PdPtCo2Ge2 [P4mm], Ga substituting for Ge (next to 4 Co, 1 Pd and 4 Pt), 1 in 8 by PBEsol => D(E) averaged from about 0.4 eV below to about 0.4 eV above E_F 0.962 states/eV per atom, spin polarization P close to the Fermi level -45.17 %, M_tot per cell 4.87 μ_B, maximum spin magnetic moment on a single atom 0.811 μ_B
HfTi3N [Amm2] by HSE06 (remark: doubtful: it includes the strain energy of another functional's geometry) => energy relative to the composition-weighted average of Ti4N and Hf4N in their Cmmm forms 43.90 meV per atom